With DFT (r2SCAN), we obtain for the P_S defect in Ag2CdSiS2Se2 [Fmm2, No. 42] (1 of 8 replaced) a length of lattice vector a of 7.940 Å, a b-axis length of 8.141 Å, a length of lattice vector c of 11.84 Å, a mean nearest-neighbor distance dNN of the dopant site of 2.204 Å and a volumetric strain based on volume per atom of -0.087 %.
Calculations on GaAlBP3 [P1] with DFT (PBEsol) yield a bulk modulus of 104 GPa.
With HSE03, we obtain for the (100) face of Cd2OSe [Pnma, No. 62] (15.0 Å thick film) an EA of 4.56 eV.
With optB88-vdW, we obtain for the v_Ag× defect (next to 3 Ag and 9 Pt) in Pt2Ag [P3, No. 143] (36-atom simulation cell) an electronic density of states near the Fermi level (within about 0.4 eV) of 0.895 states/eV per atom.
With DFT (r2SCAN), we obtain for ZnCd2Hg4STe6 [Cm, No. 8] a mixing energy relative to Cd3Hg4STe6 and Zn3Hg4STe6 in the Cm structure of -1.664 meV/atom.
With r2SCAN+SOC, we obtain for the v_Ru× defect (next to 1 C and 2 N) in Mo2Ru2CN [Pm, No. 6] (36-atom simulation cell) an electronic density of states near the Fermi level (within about 0.4 eV) of 0.590 states/eV per atom.
With PET-OMAD-S (machine-learned potential), we obtain for the v_Hf× defect (14-fold site) in Hf6RuGa2 [P-62m, No. 189] (27-site supercell, all Δμ = 0 relative to the elemental phases) a defect formation energy of 2.44 eV.
With DFT (r2SCAN), we obtain for the v_S× defect (site 2 of 2) in La6SiP2S3 [C2/m, No. 12] (36-site supercell, all Δμ = 0 relative to the elemental phases) a defect formation energy of 5.37 eV.
With DFT (r2SCAN), we obtain for the Si_P defect (site 2 of 3) in Ga7N4P3 [R3m, No. 160] (doped with 11.1% silicon) a length of lattice vector a of 3.455 Å, a length of lattice vector c of 60.46 Å, an average distance from the dopant site to its 4 nearest neighbors of 2.284 Å and a volumetric strain based on volume per atom of -0.046 %.
Calculations on Ti12Fe3Co [C2/m] with DFT (PBEsol) yield a volume of 14.3 Å³ per atom.
Calculations on ordered Sn0.5Si2.5C [Pmm2, No. 25] with hybrid DFT (HSE06) yield a theoretical bandgap of 0.00 eV.
With hybrid DFT (HSE06), we obtain for the Ni_Cu defect in BaCu2Ga5 [Immm, No. 71] (1 of 8 replaced) a ΔE_sub of -0.63 eV.
With DFT (PBEsol), we obtain for the Bi_In× defect (site 2 of 3) in In5Sn2Bi4 [P2/m, No. 10] (33-atom simulation cell) an electronic density of states near the Fermi level (within about 0.4 eV) of 0.505 states/eV per atom.
Calculations on Pb substituting for Cr (4-fold site) in Cr23C6 [Fm-3m] (1 in 23) with OFR2 yield a ΔE_sub of 2.23 eV.
Calculations on the v_Zr× defect (site 2 of 2) in Zr2Ti3NbN6 [Pmm2, No. 25] (48-site supercell, all Δμ = 0 relative to the elemental phases) with PET-OMAD-S (machine-learned potential) yield a defect formation energy of 3.51 eV.
With DFT (PBEsol), we obtain for a thin film exposing the (100) face of ScNiC2 (approximately 8 Å thick, with Fe on the outermost Ni sites) an average nearest-neighbour interatomic distance of 1.737 Å, a distance between the outermost atomic planes of 6.694 Å and a dNN between a substituted site and the rest of the film of 1.973 Å.
With SOGGA, we obtain for Cd substituting for Al (site 2 of 3) in ScGa3Al3N7 [Cm] (1 in 9) (remark: doubtful: it includes the strain energy of another functional's geometry) a ΔE_sub of 5.48 eV.
Calculations on ordered LaYbSe2.5S0.5 [Cm, No. 8] with DFT (PBEsol) yield a longitudinal wave velocity of the polycrystalline aggregate of 4.022 km s⁻¹, an aggregate shear-wave velocity VS of 2.108 km s⁻¹ and a Debye temperature derived from elastic moduli of 238.9 K.
Calculations on the (110) face of Y2SbTe [P4/mmm, No. 123] (9.2 Å thick film) with DFT (r2SCAN) yield a theoretical bandgap of 0.00 eV.
Calculations on a free-standing 2D crystal of TaWO4 [Cm, No. 8] (number of layers: 1) with r2SCAN+D3(BJ) yield a ΔHf of -2.20 eV/atom.
With DFT (r2SCAN), we obtain for the Fe_Ga defect (site 1 of 4) in In2Ga4As5Sb [Pm, No. 6] (1 of 8 replaced) a ΔE_sub of 1.49 eV.
With r2SCAN+D3(BJ), we obtain for a free-standing 2D crystal of HgSe [Pnma, No. 62] (2-layer) an electron effective mass m* of 0.20 mₑ.
With hybrid DFT (HSE06), we obtain for a neutral P vacancy in LiMnPO4 [Cmcm] (28-atom cell) (remark: not the ground state) a theoretical largest gap near EF of 1.313 eV, a theoretical energy gap between occupied and unoccupied states of 0.601 eV, a total magnetic moment per cell of 15 Bohr magnetons and a maximum spin magnetic moment on a single atom of 3.490 Bohr magnetons.
With rVV10, we obtain for As7P [P1] a volume of 24.2 Å³ per atom.